r2SCAN run on Sr on Ge(110) finished: areal energy density of the interface = -1.42 J/m²